At the DD-RSH-CAM level, interstitial Cl in alpha-Ga2O3 (space group R-3c) shows a minimum Cl–O interatomic distance in charge state +5 of 1.48 Å and a minimum Cl–Ga interatomic distance in charge state +1 of 2.21 Å. At the DFT (PBEsol) level, tetragonal TlCu4Se3 (space group P4/mmm) (structure optimized with r2SCAN) shows a ballistic conductance per unit area across the (001) plane of 0.116 ×10¹⁵ S/m², a ballistic conductance per unit area across the (100) plane of 0.297 ×10¹⁵ S/m², a ballistic conductance per unit area across the (110) plane of 0.295 ×10¹⁵ S/m², a ballistic conductance per unit area across the (101) plane of 0.283 ×10¹⁵ S/m² and a ballistic conductance per unit area across the (111) plane of 0.287 ×10¹⁵ S/m². According to r2SCAN meta-GGA, polar orthorhombic (Pca21) HfO2 with Te on 6.25% of the cation sites (stress-free, one quasi-random Hf30Te2O64 cell) (remark: not checked against measurements) has an a-axis lattice parameter of 5.272 Å, a cell length b of 5.049 Å and a lattice parameter c of 5.071 Å. At the PBEsol on r²SCAN+rVV10 geometries level, the 8-formula-unit BaTiO3 perovskite supercell with 6 Sn substituted for Ti (stress-free crystal modeled by one SQS with P4mm symmetry, pseudocubic lattice constants a ≤ b ≤ c) (remark: not checked against measurements) shows a mean Z*aa(Ti) of 5.79 e, an average Born effective charge of Ti along the b axis of 5.79 e, an avg. Ti Born effective charge (BEC, cc component) of 5.31 e, a mean Z*aa(O) of -2.57 e, an average Born effective charge of O along the b axis of -2.57 e and an avg. O Born effective charge (BEC, cc component) of -2.49 e. At the PBE0-D3(BJ)//ωB97X-D3(BJ) level, the Sc⁺ + SH + 2e⁻ product channel in the electron ionization of gas-phase Sc(SH) (remark: not checked against measurements; a ground state's spin is unsure) shows a thermochemical threshold Eth(0 K) of 9.69 eV. According to r²SCAN with semicore states, an O atom (bonded to 2 In, 1 Ga and 1 Zn at 1.95 to 2.29 Å) in amorphous InGaZnO4 (cooled at 3 K/ps) (defect-free, quenched sample 7) (remark: such values missed their lab check; a learned potential made the glass) has a ¹⁷O quadrupole coupling constant (C_Q) of -1.86 MHz. According to LAK ΔSCF on r²SCAN geometries, an O atom (neighbours Zn at 1.88 Å (which has 3 O), In at 2.10 Å (5 O), In at 2.17 Å (6 O); 2.61 Å from the defect) at interstitial H (charge -1; as H on metal; nearest metals In at 1.8 Å, In at 2.0 Å, Ga at 3.2 Å, In at 3.3 Å and Zn at 3.5 Å) in a-In–Ga–Zn–O with cation ratio In:Ga:Zn = 10:1:1 (remark: not checked against measurements; a learned potential made the glass; usually not the lowest form at this charge; without the cell's charged background, about 0.2 eV higher per unit of positive charge) has a ΔEB(O 1s) with respect to the pristine-film O average of -0.58 eV. At the DD-PBE0 on HSE06 geometries level, the complex formed by interstitial F and a N-for-O substitution in alpha-quartz silica (charge -1, spin 1/2, about C1 symmetry, nucleus: Si with 3 O at 1.66 to 1.72 Å, 1 F at 1.72 Å and 1 N at 1.73 Å, 1.73 Å from the atom with the most spin) shows an atomic spin population (Voronoi partitioning) of -0.009 electrons. At the r²SCAN on r²SCAN+rVV10 geometries level, an m-HfO2 (111) slab in vacuum (P21/c, 5 cation layers) (49 Å² surface cell, 4 O swapped for NH on each of the top and bottom faces) (remark: not checked against measurements; sensitive to the arrangement of H) shows a size of the vacuum-level shift from one face to the other of 0.01 eV. At the ωB97X-D3(BJ) level, gaseous Ir(CO)(N2)⁺ (triplet, cation of: carbonyl(dinitrogen)iridium) shows a Hirshfeld charge of the iridium atom of 0.55 e, a Hirshfeld charge of the carbonyl ligand of 0.21 e, a Hirshfeld charge on the dinitrogen ligand of 0.24 e, an integrated spin density on the Ir atom (Hirshfeld partitioning) of 1.96, a Hirshfeld spin on the bound CO of 0.03 and a Hirshfeld spin population on the dinitrogen ligand of 0.02. According to DFT-LDA, wurtzite AlN with Zr on 6.25% of the cation sites and compensating vacancies on 2.08% of the cation sites ((0001) film at -3% biaxial strain, one quasi-random Al44Zr3N48 cell) (remark: not checked against measurements) has an a-axis lattice parameter of 3.040 Å and a lattice parameter c of 5.030 Å. According to HSE06-D3(BJ)//r²SCAN+rVV10, the reaction SiH4(g) → SiH3* + H* (dissociative adsorption; SiH3 goes to the N atom and H to the Ga atom) at two bonded surface atoms (bare Ga and bare N) on GaN(11-20) clean surface (A = 1.14 nm² per surface cell) (remark: not checked against measurements) has an adsorption energy of the reactant before it reacts (negative values mean binding) of -0.79 eV and a reaction energy from separated reactants to product of -2.00 eV. At the optB88-vdW//rev-vdW-DF2 level, the reaction 2 AlH3(N(CH3)3)(g) + 2 MoOCl4(g) → Mo(s) + MoO2Cl2(g) + 2 AlCl3(g) + 2 N(CH3)3(g) + 3 H2(g) (remark: this method missed its lab check, putting depositions too far uphill) shows an electronic reaction energy ΔEr of -4.65 eV, a Gibbs reaction energy at 200 °C, all gases at 1 bar each of -7.32 eV, a Gibbs reaction energy at 300 °C, all gases at 1 bar each of -7.84 eV and a Gibbs reaction energy at 400 °C, all gases at 1 bar each of -8.35 eV. According to r2SCAN meta-GGA, an In atom (with a share of the trapped electrons; neighbours O at 2.10, 2.18 and 2.40 Å; H at 2.11 Å; nearest metal In at 2.82 Å; 1.4 Å from the defect) at an O vacancy holding one H (charge -1; as H on metal; the missing O was bonded to 2 In and 1 Ga; nearest metals In at 1.4 Å, In at 1.9 Å, Ga at 2.2 Å, In at 3.4 Å and In at 3.4 Å) in amorphous oxide of In and Ga in the atomic ratio 2:1 (remark: a learned potential made the glass; metals trap two of the electrons, and in HSE06 such forms are almost never as stable as charge +1) has a s-electron gain inside the atomic sphere vs. the same atom with no defect of 0.18. At the transition-state theory on rev-vdW-DF2//r²SCAN+rVV10 level, the reaction [CHO2]* + Mo(CO)6 → [CHO2]Mo(CO)5* + CO at a full inhibitor layer of HCOOH (bound by HCOOH + NH2* → CHO2* + NH3; 4.3 per nm²) on amorphous Si3N4 with 4.3 NH2 and 4.3 NH per nm² (1.16 nm² cell, gas at 10 Pa) (remark: not checked against measurements; an unconfirmed saddle; its edge-sharing tetrahedra may be unusually reactive; one patch of a glass that a learned potential made; the separated products may be too high; the slab has a lower form; with estimated vibrations) shows a log10(net TOF / s⁻¹) at 150 °C, without competing reactions of -11.1, a log10(net TOF / s⁻¹) at 250 °C, without competing reactions of -8.9 and a log10(net TOF / s⁻¹) at 350 °C, without competing reactions of -7.4. At the r²SCAN+rVV10 level, the reaction Hf(NEtMe)4 → C12H31HfN4* + H* (by C-H scission, on the surface's metal atoms; Hf(NEtMe)4 = tetrakis(ethylmethylamido)hafnium) on W(110), with half a layer of O in threefold hollows (2×1) (1.13 nm² cell) (remark: crowded by its periodic images) shows a Bader charge on the reacting W atom in the transition state of 0.43 e, a Bader charge on the reacting C atom in the transition state of 0.53 e and a Bader charge on the reacting H atom in the transition state of -0.24 e.